Calculated properties

orthorhombic BeCdTe2 (Pmc21), (010)-oriented surface, terminated by Cd over Te, from the bulk band edges by r2SCAN+rVV10 -> ionization energy 5.1 eV
Sn2P2Se6 (P21/c), P vacancy, in the growth that favours it most by r2SCAN+rVV10 with HSE06 band edges (remark: further charges may be stable) -> formation energy with the Fermi level at midgap 1.54 eV